First-principles data

Crystal & Case & Functional & Remark & H-H bond length in the molecule [Å] & Maximum atomic displacement in the sheet [Å] & net spin moment [Bohr magnetons] \\
\hline
one H2 molecule on free-standing monolayer 1H-MoS2 with two S vacancies, one in each face and as close as they can be & in its physisorption well & r2SCAN+rVV10 & the molecule can also react with the sheet & 0.745 & 0.00 & 0.00 \\